Simulation summary

1. In2Zr3Te6 [C2/m]: r²SCAN elastic shear modulus 22 GPa, Young's modulus (Y) 53 GPa
2. SrAg$_2$Si$_2$ [I4/mmm]: Meep, on r2SCAN wire grid polarizer contrast ratio at 248 nm 23.2 dB, wire-grid transmission for the passed polarisation at 248 nm 46 %
3. NiSi2 [Fm-3m]: anisotropic Eliashberg theory in r2SCAN superconducting transition temperature from anisotropic Eliashberg theory in r2SCAN, including any correction for spin-orbit coupling 0.0 K
4. half-Heusler MgPdSb [F-43m]: GGA-PBEsol average volume per atom 20.5 A^3/atom
5. Hf2Ag2Au [Cmcm]: r²SCAN B$_0$ 136 GPa
6. ZnSiAsP [Cc]: r2SCAN+rVV10 B$_0$ 88 GPa
7. Au$_2$TeS$_2$(1 1 2) [C2/m]: r2SCAN+rVV10 (remark: perhaps lowered by a distortion) E$_{surf}$ 0.26 J m-2
8. In$_3$O$_4$(3 1 0) [Fd$\bar{3}$m]: r²SCAN E$_{surf}$ 0.62 J m-2